r2SCAN on HSE06 geometries predicts that Al on Ti's site next to a vacancy of O in rutile TiO2 (space group P42/mnm) (charge 0, spin 1/2, about C1 symmetry, nucleus: Ti with 6 O at 1.86 to 2.04 Å, 2.8 Å from the atom with the most spin) (remark: hardly checked against measurements for such a metal; the orbital term is left out, and may be large; in a test radical the isotropic part was over 25% off the all-electron value) has an anisotropic HFCC b(⁴⁷Ti) in A∥ = A_iso + 2b of 3.08 MHz.
HSE06 predicts that the Ti interstitial in 4H-SiC (4H polytype, charge 0, spin 1, about Cs symmetry, nucleus: Ti with 6 C at 2.13 to 2.36 Å and 6 Si at 2.20 to 2.46 Å, part of the defect and with the most spin) (remark: transition-metal guests' couplings missed their lab check; the ground state is unsure; the orbital term is left out, and may be large) has an anisotropic HFCC b(⁴⁷Ti) in A∥ = A_iso + 2b of -2.90 MHz.
DD-PBE0 on HSE06 geometries predicts that Ti on Si's site next to a vacancy of N in β-Si3N4 (space group P63/m) (charge -3, spin 1, on the N site with 3 Si at a mean 1.74 Å, about Cs symmetry, nucleus: Ti with 3 N at 2.02 to 2.11 Å and 2 Si at 2.48 Å, part of the defect and with the most spin) (remark: transition-metal guests' couplings missed their lab check; the ground state is unsure; the orbital term is left out, and may be large) has an anisotropic HFCC b(⁴⁷Ti) in A∥ = A_iso + 2b of -4.67 MHz.
r2SCAN on HSE06 geometries predicts that the Ti interstitial in Ga1 N1 (charge +3, spin 1/2, about Cs symmetry, nucleus: Ti with 6 N at 1.83 to 2.68 Å and 5 Ga at 2.46 to 2.58 Å, part of the defect and with the most spin) (remark: transition-metal guests' couplings missed their lab check; the orbital term is left out, and may be large; in a test radical the isotropic part was over 25% off the all-electron value) has an anisotropic HFCC b(⁴⁷Ti) in A∥ = A_iso + 2b of 13.2 MHz.